When Li6NCl3 [P-3m1] is calculated with DFT (r2SCAN), the ΔH_f is -1.46 eV/atom.
When SrCaRuCuZn6 [Cm] is calculated with DFT (r2SCAN), the ΔH_f is -0.16 eV/atom.
When KNa2Ga3Te6 [C2/m] is calculated with hybrid DFT (HSE06) (remark: doubtful: it includes the strain energy of another functional's geometry), the ΔH_f is -0.54 eV/atom.
We ran vdW-DF3-opt2 on Ag6Al [I4/mmm] (remark: doubtful: it includes the strain energy of another functional's geometry) and found that its ΔH_f is -0.03 eV/atom.
We ran hybrid DFT (HSE06) on BaPdGe [P213] (remark: doubtful: it includes the strain energy of another functional's geometry) and found that its ΔH_f is -0.85 eV/atom.
When Fe3CoSn4 [Im-3m] is calculated with SevenNet-0 (machine-learned potential) (remark: not the ground state), the ΔH_f is 0.24 eV/atom.
When ZrTiV2N4 [R3m] is calculated with hybrid DFT (HSE06), the ΔH_f is -1.37 eV/atom.
We ran DFT (r2SCAN) on Sr3InO [P63/mmc] and found that its ΔH_f is -1.46 eV/atom.
When Ca3PBr3 [Pm-3m] is calculated with DFT (r2SCAN), the ΔH_f is -2.11 eV/atom.
We ran rSCAN on TiV2Ta3Ge3 [Amm2] (remark: doubtful: it includes the strain energy of another functional's geometry) and found that its ΔH_f is -0.44 eV/atom.
We ran RPA@r²SCAN on W2AlGe3 [Amm2] and found that its ΔH_f is -0.02 eV/atom.
When FeCo4 [P-6m2] is calculated with SevenNet-0 (machine-learned potential), the ΔH_f is 0.01 eV/atom.
We ran DFT-PBEsol on Ba3HfSn2O9 [P-3m1] and found that its ΔH_f is -2.70 eV/atom.
When Zr2IClBr4 [Amm2] is calculated with r²SCAN+rVV10 (remark: doubtful: it includes the strain energy of another functional's geometry), the ΔH_f is -1.80 eV/atom.
When Ba4Ca5Se3Te6 [C2] is calculated with rev-vdW-DF2 (remark: doubtful: it includes the strain energy of another functional's geometry), the ΔH_f is -1.83 eV/atom.
We ran PET-OMat-S (machine-learned potential) on TaNbNi [Fmmm] and found that its ΔH_f is -0.20 eV/atom.